Computed values

We ran r2SCAN on Cl interstitial migration in Mo2C (space group Pbcn) (highest-energy transition state of 3D migration, Cl with 4 Mo and 3 C neighbors, host C off-site) and found that its Cl LVM energy (lowest of 3 modes, fixed host) is 45 meV, its energy quantum of the second-highest of the three localised chlorine vibrations with the host held fixed is 52 meV and its highest vibrational mode energy ħω of Cl (host atoms fixed) is 64 meV.